In₄As₃P (P4̄3m, No. 215) | r2SCAN+rVV10 and r2SCAN | mean longitudinal polar phonon 32 meV
Sn2IF3 (Cmcm), electrons | r2SCAN + spin-orbit coupling | Seebeck coefficient at 600 K (doping 1e+18 per cm³) -675 μV/K | Seebeck coefficient at 600 K (doping 1e+19 per cm³) -477 μV/K | Seebeck coefficient at 600 K (doping 1e+20 per cm³) -284 μV/K | Seebeck coefficient at 600 K (doping 1e+21 per cm³) -115 μV/K
La3SnTe2 (Immm) | PBEsol + spin-orbit coupling | plasma energy (a) 2.9 eV | plasma energy (b) 3.3 eV | plasma energy (c) 3.1 eV
MoSi2-type Zr2Pd (I4/mmm) | DFT (r2SCAN) | phonon energy below which half of the resistivity at 77 K lies 9.6 meV
SrLa₂Se₄ (I4̄2d, No. 122) | r2SCAN and r2SCAN+rVV10 | static permittivity 18.6
Sr₃TeSe₂ (P3̄m1, No. 164), temp. 300 K | r2SCAN+rVV10 | lattice thermal conductivity 8.1 W/(m K) | isotopically pure lattice thermal conductivity 8.5 W/(m K) | lattice thermal conductivity in 100 nm grains 5.7 W/(m K) | lattice thermal diffusivity 6.5 mm²/s | isochoric heat capacity 1.24 MJ/(m³ K) | heat capacity weighted anharmonic linewidth percent of frequency 0.77
Rh₃VS₄ (P4̄3m, No. 215) | DFT (r2SCAN) (remark: without LO-TO splitting) | top optical phonon 435 cm⁻¹
ScAsS₃ (Pnma, No. 62), p-type conduction | r2SCAN + spin-orbit coupling (remark: The undoped crystal's own electrons and holes change the coefficient by 10 μV/K or more up to 10¹⁸ per cm³ at 900 K, and the second set's often at heavier doping and lower temperature too. Those values hang on the gap, and on giving electrons and holes the same relaxation time. r2SCAN usually makes a gap too narrow. HSE06 gives these bands a gap of 1.58 eV) | highest power factor over relaxation time (300 K) 8.7 ×10¹⁰ W/(m K² s) | highest power factor over relaxation time (600 K) 16 ×10¹⁰ W/(m K² s) | highest power factor over relaxation time (900 K) 22 ×10¹⁰ W/(m K² s)